## Pd2SnSe3 (space group P-3), neutral Pd vacancy (next to 4 Se and 2 Sn), 36-atom cell
r2SCAN results
mean outward shift of the defect site's first shell of neighbours: -0.351 Å
largest shift of a host atom: 1.080 Å

## Ba2NbIrO6 (space group Fm-3m), La substituting for Ba, 1 in 6
OFR2 results
remark: doubtful: it includes the strain energy of another functional's geometry
substitution energy: 0.3 eV

## monoclinic WZnO4, Ga_W, 1/4 substitution
r2SCAN results
net spin moment of the cell: 3 μB
largest spin moment on one atom: 0.835 μB

## alpha-MoO3 (space group Pnma), Ag substituting for Mo, 25% Ag
r2SCAN+rVV10 results
mean distance from the doped site to its 4 nearest neighbours: 1.979 Å
change in volume per atom: 3.720 %